Computed values

SiTi in Pnma, (410) facet by r2SCAN -> E_surf 1.58 J m⁻²
chalcopyrite AlAs2In, (101) facet by r²SCAN+rVV10 -> E_surf 1.03 J m⁻²
CdLa4Ni in F-43m, (211) facet, spin-restricted by r2SCAN -> E_surf 0.88 J m⁻²
Ge3TiZr4 in I4/mcm, (211) facet by r2SCAN -> E_surf 1.84 J m⁻²
Hf3Ti3Os8Sn2 in Pm-3m, (211) surface by r²SCAN+rVV10 -> E_surf 3.19 J m⁻²
Re3WZr2 in R-3m, (20-25) facet by r2SCAN -> E_surf 3.00 J m⁻²
AlInS3 in P6_1, (21-30) facet by r2SCAN -> E_surf 0.51 J m⁻²
As2CdK6Se in R-3m, (01-12) facet by r²SCAN+rVV10 -> E_surf 0.24 J m⁻²